DFT results

When the (01-12) surface of Co4ZnSi3 [R3] (ending in Zn over Si) is calculated with r2SCAN, the work function φ is 4.34 eV.
When the (100) surface of CaNi2Al8 [Pbam] (ending in Al over CaNiAl3) is calculated with r2SCAN, the work function φ is 3.86 eV.
When a Li₂PdSb(100) slab [F4̄3m] (terminated by LiPd over LiSb) is calculated with r2SCAN, the work function φ is 3.23 eV.
We ran r2SCAN on a ZrCoSn(0001) slab [P6̄2m] (terminated by Zr₃Co over Co₂Sn₃) and found that its work function φ is 3.80 eV.
We ran r2SCAN on a ZrFe₄Al₈(110) slab [I4/mmm] (terminated by 2 Al over 2 Al and ZrFe₂) and found that its work function φ is 4.49 eV.
We ran r2SCAN on the (001) surface of rutile NbO2 [P42/mnm] (ending in NbO2 over NbO2) and found that its work function φ is 3.30 eV.
In experiments on the (100) surface of Mo (Im-3m), the work function is 4.3 eV (bcc, (100) face, field emission). When the (100) surface of Mo [Im-3m] (ending in Mo over Mo) is calculated with r2SCAN, the work function φ is 3.78 eV.
We ran r2SCAN on the (10-10) surface of Nb3VS6 [P6322] (ending in Nb2VS4 over Nb2VS4) and found that its work function φ is 4.31 eV.
When the (131) surface of Y6C3S2 [C2/m] (ending in 3 Y over C3S2) is calculated with r2SCAN, the work function φ is 2.62 eV.
When a Cr₂₃C₆(111) slab [Fm3̄m] (terminated by 3 Cr over 3 Cr and 3 C) is calculated with r2SCAN, the work function φ is 4.04 eV.
When the (111) surface of C15 LuRh2 [Fd-3m] (ending in half a plane of Rh over Lu) is calculated with r2SCAN, the work function φ is 3.13 eV.
When an Y₃Pd₄(101̄1) slab [R3̄] (terminated by Pd over Y, Y, Pd and Pd) is calculated with r2SCAN, the work function φ is 3.28 eV.
We ran r2SCAN on a Fe₇Co(100) slab [Im3̄m] (terminated by 4 Fe over Fe₃Co) and found that its work function φ is 3.69 eV.
When a MoRu₃(101̄1) slab [P6̄m2] (terminated by Ru over Ru and Ru) is calculated with r2SCAN, the work function φ is 4.79 eV.
When a Sc₃RuZn₂(100) slab [P4/mmm] (terminated by RuZn₂ over 3 Sc) is calculated with r2SCAN, the work function φ is 4.09 eV.
When an YAg₂CuF₈(011) slab [P1̄] (terminated by half a plane of Cu over F) is calculated with r2SCAN, the work function φ is 7.08 eV.
When a Sc₃AgAl₃Si₂(112̄0) slab [P6̄2m] (terminated by Al over 2 Sc) is calculated with r2SCAN, the work function φ is 3.16 eV.
When a CaAl₄(112) slab [I4/mmm] (terminated by Al over CaAl₂) is calculated with r2SCAN, the work function φ is 3.98 eV.
When a Zr₃RuO(021) slab [Cmcm] (terminated by half a plane of Zr over O) is calculated with r2SCAN, the work function φ is 3.61 eV.
When a LaCr₂Al₂₀(100) slab [Fd3̄m] (terminated by half a plane of Al over Al) is calculated with r2SCAN, the work function φ is 4.37 eV.
When a scandium monoxide(001) slab [Pmmn] (terminated by O over Sc) is calculated with r2SCAN, the work function φ is 4.07 eV.
We ran r2SCAN on a LaMg₅Ir₂(100) slab [Immm] (terminated by LaMg₅Ir₂ over LaMg₅Ir₂) and found that its work function φ is 3.60 eV.
When a Mg₆Ir(111) slab [Cmcm] (terminated by Mg over Mg, Mg, Mg and Ir) is calculated with r2SCAN, the work function φ is 3.74 eV.
We ran r2SCAN on a Nb₂CP MAX phase(101̄0) slab (terminated by P (out of Nb₂P) over 2 Nb (out of Nb₂P) and 2 C) and found that its work function φ is 4.34 eV.
When a Sr₅AgGa₂(101) slab [I4/mcm] (terminated by Ga over Sr and Sr) is calculated with r2SCAN, the work function φ is 2.79 eV.
When the (311) surface of Mg5In5Ga2 [C2/m] (ending in Mg5In5Ga2 over Mg5In5Ga2) is calculated with r2SCAN, the work function φ is 3.77 eV.
We ran r2SCAN+rVV10 on a Cu₂ZnGeTe₄(110) slab [I4̄2m] (terminated by ZnGeTe₂ over Cu₂Te₂) and found that its work function φ is 5.28 eV.
We ran r2SCAN on a DyCu₄Ag(100) slab [F4̄3m] (terminated by half a plane of Cu over Ag) and found that its work function φ is 4.16 eV.
We ran r2SCAN on the (001) surface of ScPd2Sn2 [Pmmn] (ending in half a plane of Pd over ScSn, Pd and Pd) and found that its work function φ is 4.07 eV.
We ran r2SCAN on a Ru₇B₃(101̄1) slab [P6₃mc] (terminated by 3 Ru over Ru₂B₂) and found that its work function φ is 4.67 eV.
When a Gd₃ZnO(100) slab [Pm3̄m] (terminated by Gd₂O over GdZn) is calculated with r2SCAN, the work function φ is 2.76 eV.
We ran r2SCAN on a Th₆Mg₂₃(110) slab [Fm3̄m] (terminated by 2 Th over Th₂Mg₁₁) and found that its work function φ is 3.59 eV.